Simulation summary

We ran hybrid DFT (HSE06) on a pair made of a Zr dopant on a Hf site and a Ti dopant on a Hf site in monoclinic HfO2 (charge +1, spin 1/2, about C1 symmetry, nucleus: O with 3 Hf at 2.03 to 2.19 Å, 2.76 Å from the atom with the most spin) and found that its ¹⁷O HFC principal value Aii (lowest in magnitude) is -0.10 MHz, its principal component of A(¹⁷O) with the second-largest magnitude is -0.52 MHz, its largest-magnitude principal value of the ¹⁷O hyperfine tensor is -21.5 MHz and its core correction A1c to the ¹⁷O Fermi-contact hyperfine coupling is 5.88 MHz.
We ran hybrid DFT (HSE06) on a Tc dopant on a Zr site in monoclinic ZrO2 [P21/c] (charge +2, spin 1/2, about C1 symmetry, nucleus: O with 1 Tc at 1.97 Å and 3 Zr at 2.23 to 2.38 Å, 1.97 Å from the atom with the most spin) and found that its ¹⁷O HFC principal value Aii (lowest in magnitude) is 2.85 MHz, its principal component of A(¹⁷O) with the second-largest magnitude is 8.69 MHz, its largest-magnitude principal value of the ¹⁷O hyperfine tensor is -14.2 MHz and its core correction A1c to the ¹⁷O Fermi-contact hyperfine coupling is 1.93 MHz.